Calculated properties

Task: estimate the r2SCAN+rVV10 with HSE06 band edges result for P63/mmc Zr3Al3C5(0001) on Fm-3m K2Te(111) (remark: this method failed a lab check: a barrier's change between two metals on one substrate).
Answer: n-type SBH -0.0917 eV and p-type SBH 2.87 eV

Q: What does r2SCAN+rVV10 give for Pt(001) on top of zircon-structured HfSiO₄(100)?
A: The interfacial separation is 1.80 angstrom.

Task: estimate the r2SCAN+rVV10 result for a ZnO(112̄0) (P6₃mc)/MgGeN₂(010) (Pna2₁) junction.
Answer: separation work 3.42 J m⁻², shortest interatomic distance across the interface 1.87 angstrom and interfacial dipole 0.395 eV

Task: estimate the r2SCAN+rVV10 with HSE06 band edges result for F-43m GaSb(110) on Pnma PbBr2(100).
Answer: valence-band offset (GaSb minus PbBr₂) 2.73 eV and conduction-band offset (GaSb minus PbBr₂) -0.174 eV

Task: estimate the r2SCAN+rVV10 result for a Ti(0001) (P6₃/mmc)/AlSb(100) (F4̄3m) junction, fit 4.
Answer: shortest interatomic distance across the interface 2.63 angstrom and interfacial dipole 0.189 eV

Q: What does r2SCAN+rVV10 give for PaSb (Pm3̄m, cubic)?
A: The total magnetic moment per atom is 0.94 Bohr magnetons per atom.

Task: estimate the r2SCAN+rVV10 result for P63/mmc BN(0001) on P63mc CdSe(0001)A.
Answer: separation work 0.353 J m⁻², shortest interatomic distance across the interface 3.21 angstrom and interfacial dipole -0.630 eV

Task: estimate the HSE06 + SOC result for the junction between InSb₀.₁₈₇₅As₀.₈₁₂₅ and In₀.₁₈₇₅Al₀.₈₁₂₅As₀.₅Sb₀.₅, pseudomorphic on In₀.₇₅Al₀.₂₅As(001).
Answer: conduction-band offset (In0.1875Al0.8125As0.5Sb0.5 minus InSb0.1875As0.8125) 1.13 eV, valence-band offset (InSb0.1875As0.8125 minus In0.1875Al0.8125As0.5Sb0.5) 0.313 eV, calculated energy gap of InSb0.1875As0.8125 0.111 eV and calculated energy gap of In₀.₁₈₇₅Al₀.₈₁₂₅As₀.₅Sb₀.₅ 1.55 eV